Computed values

r2SCAN+rVV10 on r2SCAN geometries gives one impact of a neutral 25 eV Ar atom on Si(100)-(2×1), with one H on each dimer atom, after adding 5.1 HCl per nm² (θ = 0°, impact point 0.1 Å from the uppermost Si atom, impact parameter 1.65 Å to an Cl at +1.1 Å and 0.10 Å to an Si at 0 Å relative to the top, T$_{s}$ = 0 K, at the instant of maximum projectile force) (remark: not checked against measurements; one trajectory, not a mean) a potential energy (relative to the slab at rest and the projectile far away) of 13.13 eV.